Calculated properties

Calculations on an In atom (bonded to 4 O at 2.02 to 2.09 Å) in a-InGaZnO$_4$ (low density, 4.75 g/cc) (defect-free, melt-quenched sample 8) with r2SCAN with semicore states (remark: such values missed their lab check, which had only other elements; a learned potential made the glass) yield a ¹¹⁵In NMR quadrupolar coupling parameter C_Q of -242 MHz.
Calculations on La on Hf's site in a stack of amorphous HfO2 between TiN(001) electrodes (8.5 Å from the electrode's outer plane at interface 2, in the amorphous HfO2, at a site bonded to 6 O, 8.6×10¹³ per cm²) with HSE06 (remark: one site in one model; a hybrid's energy for a metal is a doubtful reference; not checked against measurements) yield a defect formation energy (DFE) at the electrode's E$_F$, w.r.t. La(dhcp) and Hf(hcp) of -0.74 eV.
Calculations on gaseous NiH (name: nickel monohydride) with ωB97X-D3(BJ) yield a zero-point energy of 0.117 eV and a harmonic vibrational frequency of 1882 1/cm.
With r2SCAN+rVV10, we obtain for Sb-substituted wurtzite AlN (33.3% cation-site substitution) (zero pressure, one Al$_{32}$Sb$_{16}$N$_{48}$ SQS, single-domain state) (remark: this method missed its lab check; the gap is narrow, which makes responses unsure; functionals disagree widely) a piezoelectric tensor component d$_{33}$ of 3.6 pm/V and a clamped-film piezoelectric coefficient d33,f along c of 3.37 pm/V.
Calculations on phosphorus at the aluminum position ($\mathrm{P_{Al}}$) in alpha-aluminium oxide (defect charge of +2) with PBEsol yield a minimum principal value of the onsite force-constant tensor Φ$_{ii}$ of the phosphorus atom of 33.0 eV/Å², an on-site force constant of P along the intermediate principal axis of 35.6 eV/Å² and a largest eigenvalue of the on-site force-constant matrix of P of 35.7 eV/Å².
With ωB97M-V/C-PCM//B3LYP-D4, we obtain for F⁻-induced Si–O bond scission of Si(OH)$_2$F-OH in water (3 additional explicit H₂O, etchant at 1 mol L⁻¹, associative reaction path) (remark: this method missed its lab check) a maximum Gibbs energy rise from the reactants or any minimum to a later transition state at 25 °C of 69.4 kJ/mol and a log10 of the Eyring rate constant per bond (s⁻¹) at 25 °C and 1 M etchant of 0.6.
Calculations on a complex of silicon at a substitutional site and nitrogen at a substitutional site ($\mathrm{Si_{C}}$–$\mathrm{N_{C}}$) in carbon in Fd-3m, cubic (charge -1, atom: Si with 1 N at 1.62 Å and 3 C at 1.74 to 1.81 Å, part of the defect) with r2SCAN ΔSCF (remark: such values missed their lab check; the frozen core may make Si's shifts 10 to 20% too large) yield a Si 2p BE shift referenced to the silicon-on-carbon defect with charge 0 of -0.68 eV, an initial-state contribution to the Si 2p core-level shift relative to substitutional Si on the C site in charge state 0 of -0.56 eV and a final-state component of the Si 2p CLS (vs. Si_C with q = 0) of -0.12 eV.
With PBEsol, we obtain for layered hexagonal (held flat) AlN with In on 25% of the cation sites, with the dopants filling whole columns along c (stress-free, Al36In12N48 cell) (remark: not checked against measurements) a cell length a of 3.397 angstrom and a c-axis lattice parameter of 4.430 angstrom.
With r2SCAN + T-matrix and Boltzmann transport, we obtain for molybdenum at the zinc position ($\mathrm{Mo_{Zn}}$) in wurtzite zinc(II) oxide in P6$_3$mc, hexagonal (defects of charge +4 at 1×10²⁰ cm⁻³, no scattering by free electrons or holes, mean over crystal directions) (remark: this method missed its lab check on dopants that give free carriers; the defect's scattering is probably a little low; the change in the bonds probably reaches beyond the atoms calculated; rough, as a distortion around the defect is nearly unstable) a phonon thermal conductivity degradation (T = 300 K) of 64 % and a 1/κ$_{defective}$ − 1/κ$_{pristine}$ at 300 K of 36 m K/kW.
With r2SCAN, we obtain for an O atom (bonded to 2 In and 1 Ga; 3.46 Å from the defect) at interstitial H (charge -1; as a hydroxyl; nearest metals Zn at 2.4 Å, Zn at 2.6 Å, Ga at 2.7 Å, In at 2.8 Å and In at 2.8 Å) in amorphous In-Ga-Zn oxide (In:Ga:Zn = 4:2:3) (remark: such values missed their lab check; a learned potential made the glass; metals trap two of the electrons, and in HSE06 such forms are almost never as stable as charge +1) a nuclear quadrupole coupling constant C_Q of ¹⁷O of 2.27 MHz and an asymmetry parameter η of the electric field gradient tensor of 0.29.
Calculations on polar orthorhombic HfO$_2$ (Pca2₁) with N on 6.25% of anion sites, charge-compensated by vacancies on 3.12% of O sites (fully relaxed Hf$_{32}$O$_{58}$N$_4$ supercell) with r2SCAN (remark: not checked against measurements) yield an ε$_∞$ (mean) of 4.88.
With r2SCAN ΔSCF on r2SCAN+rVV10 geometries, we obtain for a Zr atom (in C7H12NOZr; bonded to O, N and 5 C, and to O of the surface) of the adsorbed product of the step O-Zr(C5H5)(NMe2)2* + H2O → O-Zr(C5H5)(NMe2)(OH)* + HNMe2 (earlier: ZrCp(NMe2)3 binds at O-H and loses NMe2 as HNMe2) on OH-terminated α-cristobalite SiO$_2$(101) bearing 4.9 single Si–OH groups per square nanometer (areal coverage of 0.61 per square nanometer) (remark: not checked against measurements; the product may have lower forms; less sure for a transition metal in a compound) a core-level Zr 3d5/2 binding-energy shift (relative to Zr bonded to 3 N and 5 C in gaseous ZrCp(NMe2)3) of 1.40 eV, an initial-state part of the Zr 3d5/2 shift (relative to Zr bonded to 3 N and 5 C in gaseous ZrCp(NMe2)3) of 1.63 eV and a final-state (screening) part of the Zr 3d5/2 shift (relative to Zr bonded to 3 N and 5 C in gaseous ZrCp(NMe2)3) of -0.23 eV.
With RPBE on r2SCAN+rVV10 geometries, we obtain for (0001)-oriented wurtzite Al$_{0.67}$Sc$_{0.33}$N between shorted (111)-oriented platinum electrodes (8 cation planes thick, ordered alloy with zigzag chains of the rarer cation, fcc Pt strained to fit the film, abrupt single-domain model, with Si in place of all the outermost cations at its top interface) (remark: not checked against measurements; an electrode reconstructed) a difference in average electron barrier height of the two interfaces (polarization up minus down) of 0.13 eV and an up-polarity energy with respect to down polarity of 0.71 J/m².
Calculations on the reaction OH* + H2 → H* + H2O on Cu$_2$O(100) surface bearing 5.6 bridging OH groups per nm², representing the native oxide of copper (1.43 nm² supercell) with HSE06-D3(BJ)//r2SCAN+rVV10 (remark: not checked against measurements; the gaseous product is hardly bound there) yield a ΔE, separated reactants → adsorbed products of 0.52 eV.
Calculations on Ga$_{12}$PdLu$_4$ in Im-3m, cubic (at the r2SCAN equilibrium geometry) with PBEsol + Boltzmann transport with a constant relaxation time (remark: the same calculation in r2SCAN missed its lab check on Hall coefficients for a constant mean free path) yield a normal Hall coefficient at 295 K (low field, negative for n-type conduction) of 2.45 ×10⁻¹⁰ m³/C.
With r2SCAN+rVV10, we obtain for free-standing ZrO$_2$(111) (cubic P-43m parent phase, thickness of 5 cation layers) (45 Å² surface cell, 1 HF added to each of the top and bottom faces) (remark: not checked against measurements; the film left that phase as it relaxed, and what it became depends on the search) an excess stress per surface in the direction of the 7.22 Å cell edge (positive values tensile) of 2.49 N/m, a surface excess stress per side of the slab, at right angles to the 7.22 Å cell axis (negative if compressive) of 2.01 N/m and an absolute in-plane excess shear stress per surface parallel to the 7.22 Å cell edge of 0.05 N/m.